Crystal & Symmetry & Case & Method & Remark & Mean electron mass [m_e] \\
\hline
MgZn$_3$O$_4$ & P3m1, #156 & -0.8% biaxial strain in the (0001) plane & PBEsol & - & 0.20 \\
HfGeTi$_2$S$_8$ & Pmm2, #25 & - & r²SCAN+rVV10 & - & 0.99 \\
LaAlSi$_2$O$_7$ & C2, #5 & - & PBEsol & - & 0.48 \\
Na$_2$TaNbO$_6$ & R3, #146 & - & PBEsol & - & 0.61 \\
Na$_3$YBr$_6$ (sodium yttrium bromide) & Fm-3m, #225 & - & PBEsol & - & 0.41 \\
BaSrHfPbO$_6$ & Pmm2, #25 & - & PBEsol & - & 0.29 \\
Ba$_3$SrTa$_2$O$_9$ & P6$_3$/mmc, #194 & -2.4% biaxial strain in the (10-10) plane & PBEsol & - & 1.15 \\
MgCd$_4$Zn$_3$O$_8$ & Pm, #6 & -1.2% uniaxial strain along [001] & PBEsol & doubtful: the gap is so narrow that the bands may be inverted & 0.07 \\
Ga6AlP3As4 & R3m & +3% uniaxial strain along [11-20] & PBEsol & - & 0.17 \\
Hf$_2$SnSiO$_8$ & I-4m2, #119 & - & AM05 & - & 0.55 \\
Zn3S2Se & P3m1 & at 3 GPa & PBE & - & 0.16 \\
K2NaGaAs2 & Ibam & -3% biaxial strain in the (001) plane & PBEsol & - & 0.13 \\
InGa2N3 & P63mc & -0.5% biaxial strain in the (0001) plane & PBE & - & 0.08 \\
SnSi5Ge6 & C2 & +1% uniaxial strain along [010] & PBEsol & - & 0.26 \\
LiSbS$_2$ & R-3m, #166 & - & PBE+D3 & - & 0.28 \\
HfTi$_2$VO$_8$ & Pm, #6 & - & r²SCAN+D3(BJ)-ATM & doubtful & 3.09 \\